Within vdW-DF-cx, a neutral carbon vacancy defect (VC) in silicon carbide in I4/mmm (+2% biaxial strain in the (001) plane, 32-atom supercell) is found to have an electronic density of states near the Fermi level (within about 0.4 eV) of 0.115 states/eV per atom.
Within DFT (PBE), a substitutional gallium impurity at the tin site (GaSn) in NbSnS2 in P63/mmc (1 in every 8 substituted) is found to have an electronic density of states near the Fermi level (within about 0.4 eV) of 0.360 states/eV per atom.
A neutral molybdenum-on-zirconium antisite (MoZr) (site 2 of 3) in Zr3WMo2N6 in P1 (36-atom supercell) was studied in r2SCAN meta-GGA, where its electronic density of states near the Fermi level (within about 0.4 eV) equals 0.295 states/eV per atom.
Within DFT (PBE), neutral hydrogen at an interstitial site (H_i) in MgSnAs2 in R3m (28-atom supercell) (remark: doubtful: the average over energy may be far from the value at the Fermi level itself, and can even change the other way) is found to have an electronic density of states near the Fermi level (within about 0.4 eV) of 0.131 states/eV per atom.
TaNbSSe3 in P3m1 was studied in vdW-DF-C09 (remark: doubtful), where its electronic density of states near the Fermi level (within about 0.4 eV) equals 0.686 states/eV per atom.
Within DFT-LDA, Hf5C2N3 in C2/m is found to have an electronic density of states near the Fermi level (within about 0.4 eV) of 0.232 states/eV per atom.
Within DFT (PBEsol), a substitutional cadmium impurity at the nickel site (CdNi) (site 1 of 3) in CaHfNi10 in P6/mmm (10% Cd-doped) is found to have an electronic density of states near the Fermi level (within about 0.4 eV) of 0.998 states/eV per atom, a spin polarization near the Fermi level of -17.36 % and a maximum local spin moment of 0.223 μB.
Si3CGe2 in P3m1 was studied in DFT (PBE), where its electronic density of states near the Fermi level (within about 0.4 eV) equals 0.144 states/eV per atom.